First-principles data

- Zr3Co2PdAl3 (P31m, no. 157), neutral Al antisite on the Zr site, 27-atom simulation cell: DFT (PBEsol) DOS within ~0.4 eV of EF 0.623 states/eV per atom
- EuGe2-type BaSi2, neutral H in an interstitial position, 27-atom simulation cell: DFT-LDA (remark: doubtful) DOS within ~0.4 eV of EF 0.288 states/eV per atom
- Ba2PdAu6Si (R-3m, no. 166), neutral Pd antisite on the Au site, 30-atom simulation cell: r2SCAN+D3(BJ)-ATM DOS within ~0.4 eV of EF 0.351 states/eV per atom
- MnRuBi3P (Pm, no. 6): r2SCAN meta-GGA (remark: not the ground state) DOS within ~0.4 eV of EF 0.510 states/eV per atom, spin polarization ratio near the Fermi energy -1.32 %, largest on-site spin moment 3.882 μB, energy of mixing ΔE_mix (reference states: MnRuP4 and MnRuBi4, both in space group P2/m) 80.57 meV per atom
- HfCo2B2 (I4/mmm, no. 139), Rh-on-Co substitution, 10% Rh doping: r2SCAN+SOC DOS within ~0.4 eV of EF 0.389 states/eV per atom
- HfTiTe4 (P2/m), Ta substituting for Hf, 1 in 4: optB88-vdW DOS within ~0.4 eV of EF 0.525 states/eV per atom
- L12 TiPd3, Zn-on-Pd substitution, 1/24 substitution: DFT (PBEsol) DOS within ~0.4 eV of EF 1.101 states/eV per atom
- PtNi3Si5 (P3m1, no. 156), In-on-Si substitution (site 5 of 5), 1/20 substitution: DFT-LDA DOS within ~0.4 eV of EF 0.308 states/eV per atom
- TaWSe4 (Pmma), neutral W vacancy, 24-atom cell: HSE06 hybrid DFT (remark: doubtful: the cells may differ in a second way, such as a distortion that only some of them made, so their differences needn't come from the stated change) DOS within ~0.4 eV of EF 0.247 states/eV per atom
- CaNi8 (I4/mmm, no. 139): r2SCAN meta-GGA DOS within ~0.4 eV of EF 1.100 states/eV per atom, spin polarization ratio near the Fermi energy -73.44 %, largest on-site spin moment 0.699 μB
- CoGa5 (I4/mcm, no. 140), neutral B in an interstitial position, 24-atom simulation cell: HSEsol DOS within ~0.4 eV of EF 0.175 states/eV per atom
- La2RuNi3 (R-3m, no. 166): r2SCAN meta-GGA DOS within ~0.4 eV of EF 0.757 states/eV per atom
- HfTiGe (P31m), Ta substituting for Hf, 1 in 9: MS-PBEl DOS within ~0.4 eV of EF 0.542 states/eV per atom
- alpha-Cu3V2O8, Mo-on-vanadium substitution, 1/4 substitution: DFT (PBEsol) DOS within ~0.4 eV of EF 0.312 states/eV per atom, largest on-site spin moment 0.509 μB
- Ir3Rh5 (Pmm2): r2SCAN+D3(BJ)+SOC DOS within ~0.4 eV of EF 1.129 states/eV per atom
- CoNiInSb (Pmma), neutral Co-on-In antisite, 32-atom cell: HSE06 hybrid DFT DOS within ~0.4 eV of EF 0.340 states/eV per atom, spin polarization ratio near the Fermi energy 1.10 %, net magnetic moment of the simulation cell (spin only) 12.98 μB, largest on-site spin moment 2.106 μB